| formula | space group | system | method | remark | surface energy per unit area [J m-2] |
|---|---|---|---|---|---|
| LaIrIn4 | Pmma | (001) surface, 22.3 Å film | HSE06 | doubtful: it includes the strain energy of another functional's geometry | 0.90 |
| Sn2CaTe3 (001) | Immm | 13.4 Å thick film | LDA | doubtful: it includes the strain energy of another functional's geometry | 0.53 |
| C40 NbSi2 (0001) | - | 11.0 Å thick film | r2SCAN | - | 2.42 |
| ZrSr2O4 (010) | Pbam | 10.2 Å thick film | rigid-ion Morse (force field) | - | 1.30 |
| GaNiPtSc (10-10) | P6_3mc | 10.8 Å thick film | PBEsol | - | 2.07 |
| CrIn2TeO8 (010) | Cmmm | 6.9 Å thick film | MACE-MPA-0 (machine-learned potential) | - | 0.40 |
| Al5Pt4Rh (101) | P4/m | 8.5 Å thick film | PBEsol | - | 1.74 |
| AlAg2Sc2 (100) | Cmmm | 8.8 Å thick film | PBEsol | - | 1.49 |
| FrPbSb | C2/m | (110) surface, 8.6 Å film | HISS | doubtful: it includes the strain energy of another functional's geometry | 0.26 |
| ZnRhCa (010) | Pnma | 13.1 Å thick film | PET-OMAD-S (machine-learned potential) | - | 1.02 |
| Au3Sb2 (010) | Pbam | 4.2 Å thick film | r2SCAN | - | 0.36 |
| MgCd2Hg2Te5 | Imm2 | (010) surface, 4.6 Å film | optB88-vdW | doubtful: it includes the strain energy of another functional's geometry | 0.31 |
| AlAg2Pd2 (110) | I4/mmm | 4.1 Å thick film | EAM (force field) | - | 1.28 |
| TiS (11-20) | P6_3/mmc | 14.4 Å thick film | AM05 | doubtful: it includes the strain energy of another functional's geometry | 1.42 |
| ordered Hf0.25Zr0.75N (110) | P4/mmm | 6.8 Å thick film | r²SCAN+SOC | doubtful: it includes the strain energy of another functional's geometry | 1.56 |
| Au4RuSc5 (101) | P4/mmm | 12.9 Å thick film | r²SCAN+SOC | doubtful: it includes the strain energy of another functional's geometry | 1.69 |
| Pd5Pt2Fe2 (001) | C2/m | 7.8 Å thick film | r2SCAN | doubtful: it includes the strain energy of another functional's geometry | 1.92 |
| ordered PbS0.6Te0.4 (010) | R-3m | 8.7 Å thick film | PBEsol | - | 0.32 |
| Al2GaNi4Y (11-20) | R-3m | 10.0 Å thick film | LDA | doubtful: it includes the strain energy of another functional's geometry | 1.91 |
| RhNi4 | I4/mmm | (110) surface, 5.4 Å film | HSE12s | doubtful: it includes the strain energy of another functional's geometry | 0.90 |
| SnIn2S (110) | I-42d | 8.8 Å thick film | PET-OMat-S (machine-learned potential) | - | 0.28 |
| AuCs3O (10-10) | P6_3/mmc | 13.4 Å thick film | MACE-MPA-0 (machine-learned potential) | - | 0.07 |
| avogadrite (KBF4) | Pnma | (100) slab, 8.6 Å thick film | vdW-DF3-opt2 | doubtful: it includes the strain energy of another functional's geometry | 0.31 |
| Hf3Pd2In3 | P-62m | (10-10) surface, 6.4 Å film | PBEsol | - | 1.89 |
| ordered Cs0.2Rb0.8Br (001) | I4/mmm | 17.3 Å thick film | r²SCAN+D3(BJ) | - | 0.17 |
| In2Te | Cmcm | (100) surface, 6.5 Å film | r²SCAN+SOC | doubtful: it includes the strain energy of another functional's geometry | 0.26 |
| VSr2N3 (001) | C2/c | 6.1 Å thick film | HSE06 | - | 0.97 |
| CsBr3 (010) | Pnma | 6.5 Å thick film | SevenNet-0 (machine-learned potential) | - | 0.03 |
| AlBP2 (100) | Pmn2_1 | 15.5 Å thick film | HSE06 | - | 0.49 |
| CuAuSi (110) | F-43m | 8.1 Å thick film | SevenNet-0 (machine-learned potential) | - | 0.62 |
| NiTa (001) | P4/nmm | 5.8 Å thick film | TM | doubtful: it includes the strain energy of another functional's geometry | 3.95 |
| WVGeSi3 (110) | P4mm | 4.5 Å thick film | MACE-MPA-0 (machine-learned potential) | - | 1.60 |